First-principles data

RbBiZrS4 (Pmc2_1, No. 26), species: S / r2SCAN+rVV10 / mean energy to give off all its S as a solid: 1.96 eV per S atom / gravimetric sulfur release capacity: 25 %